Computed values

Compound; Symmetry; Functional; Remark; me* [mₑ]
HgCd₂Zn₃S₆; P1; r²SCAN; -; 0.16
Ag2CS3; Cmc21; DFT-LDA; doubtful: the gap is so narrow that the bands may be inverted; 0.69
Sc4In2AlGaN8; Fmm2; rev-vdW-DF2; doubtful; 0.75
Al₄P₂AsSb; Pmm2; GGA-PBE; -; 0.28